Simulation summary

r²SCAN+rVV10 run on Al2Me6 adsorbed on bare Cu(111), coverage 1.14 per nm², intact finished: minimum nonbonded H(ads)···Cu(surf) distance = 2.42 Å